DFT results

According to PET-OMat-S (machine-learned potential), tetragonal Pt$_{3}$Pd$_{5}$ [I-4m2] has a bulk modulus K of 193 GPa.
At the B1WC level, triclinic H$_{3}$CdSI$_{3}$ [P1] shows a calculated band gap E$_{g}$ of 3.06 eV.